DFT results

r²SCAN gives Pt2Ag (Cmcm) a theoretical E_gap of 0.0 eV.